Calculated properties

Σ59 (553)[1-10] symmetric tilt grain boundary in fcc Al by r2SCAN => shortest Al–Al interatomic distance 2.66 Å
(10-14) twin boundary in corundum Al2O3 by r2SCAN => minimum Al-Al distance 2.65 Å, smallest Al-O interatomic separation 1.82 Å, minimum O-O distance 2.29 Å
Σ9 (111)/(-1-15)[1-10] asymmetric tilt grain boundary in L12 Al3Sc by r2SCAN => shortest Al–Al interatomic distance 2.68 Å, shortest Al-Sc contact 2.77 Å, shortest Sc–Sc interatomic distance 3.06 Å
Σ75 (7-51)[11-2] symmetric tilt grain boundary in CsCl-type NiAl by r2SCAN (remark: may depend on the cell's size) => shortest Al–Al interatomic distance 2.58 Å, shortest Al-Ni contact 2.28 Å, shortest Ni–Ni interatomic distance 2.38 Å
(111)[1-10] symmetric tilt grain boundary in θ-CuAl2 by r2SCAN (remark: may include another fault beside the boundary; a lower structure may exist) => shortest Al–Al interatomic distance 2.62 Å, shortest Al-Cu contact 2.36 Å, shortest Cu–Cu interatomic distance 2.39 Å
Al substituting for Ru at the Σ7 (321)[-111] symmetric tilt grain boundary in CsCl-type RuAl, 3.0 solute atoms per nm² by r2SCAN => shortest Al–Al interatomic distance 2.56 Å, shortest Al-Ru contact 2.59 Å, net atomic charge of the Al solute from Bader analysis 1.28 e, normal expansion relative to the clean grain boundary 0.06 Å
D022 NbAl3 by rev-vdW-DF2 => minimum Al-Al distance 2.716 Å, nearest Al–Nb separation 2.716 Å
Σ3 asymmetric tilt grain boundary with (44-5) and (-2-27) boundary planes about the [1-10] axis in CsCl-type IrAl by r2SCAN => shortest Al–Al interatomic distance 2.63 Å, shortest Al-Ir contact 2.47 Å, shortest Ir–Ir interatomic distance 2.70 Å